{"formula": "rhombohedral NaAsTe2", "sg": "R3m", "xc": "PBEsol", "heat of formation [eV atom⁻¹]": -0.33}
{"formula": "rhombohedral ordered HgS0.8Te0.2", "sg": "R3m", "xc": "r²SCAN", "heat of formation [eV atom⁻¹]": -0.19}
{"formula": "monoclinic Ag4PdNiY6", "sg": "C2/m", "xc": "WC", "remark": "doubtful: it includes the strain energy of another functional's geometry", "heat of formation [eV atom⁻¹]": -0.42}
{"formula": "tetragonal Bi2PbSrCs2", "sg": "P-4m2", "xc": "HSE06", "heat of formation [eV atom⁻¹]": -0.57}